Simulation summary

Calculations on LaY3Pt4Bi4 (Cm) (-1.2% biaxial strain in the (001) plane) with PBEsol yield a lattice constant a of 15.54 Å, a lattice constant b of 4.684 Å, a lattice constant c of 8.295 Å, a density of 11.29 g/cm³, a mean distance to the nearest neighbour of 2.854 Å and a shortest distance from La to its first shell of neighbours of 2.927 Å. With PBE+D4, we obtain for CdS (cadmium sulfide) (P6₃mc, #186) (on the lattice of CdSe) a mean electron effective mass of 0.11 m_e. Measurements on unstrained CdS (wurtzite, P63mc) find an electron mass of 0.204 m_e (300 K).